Simulation summary

Cl3CrLi (space group Cc, No. 9) / r2SCAN+U / calculated band gap: 0.95 eV
ordered HoOBr0.5Cl0.5 (space group Pmma, No. 51) / PBE / formation energy: -3.01 eV/atom
FNaRaSe (space group P4/nmm, No. 129) / HSE06 / net magnetic moment: 0.00 μB/atom
PbSnSe2 (space group Pmc21) / r2SCAN+rVV10 / net magnetic moment: 0.00 μB/atom
K2CuBi (space group Cmcm) / HSEsol / volume: 33.3 Å³/atom
ZrNiPb (space group F-43m) / r2SCAN / formation energy: -0.50 eV/atom
In3Se8Tl5 (space group P-42m, No. 111) / HSE06 / calculated least direct gap: 1.11 eV
Cu3Co2W2O11 (space group P-1) / r2SCAN+U / volume: 12.7 Å³/atom